Within RPBE on rescaled r2SCAN geometries, (111) cleavage through a layer of substitutional Zn on Al sites in Al in Fm-3m, #225 (3.63 Zn per nm² or 1 per 4 primitive cells of the plane, neutral cell, cut between atomic planes 2.30 Å apart) (remark: the same calculation in r2SCAN missed its lab check) is found to have an E_seg per Zn atom (bulk → relaxed cleavage surface, negative values weaken cohesion) of -0.14 eV and a relative change in relaxed work of separation with respect to the pure crystal of -5.0 %.

(0001) cleavage through a layer of substitutional Zn on Co sites in Co in P63/mmc, #194 (4.78 Zn per nm² or 1 per 4 primitive cells of the plane, neutral cell, cut between atomic planes 1.98 Å apart) was studied in r2SCAN on rescaled PBEsol geometries (remark: the same calculation in PBEsol missed its lab check), where its E_seg per Zn atom (bulk → relaxed cleavage surface, negative values weaken cohesion) equals -0.73 eV and its relative change in relaxed work of separation with respect to the pure crystal equals -12.7 %.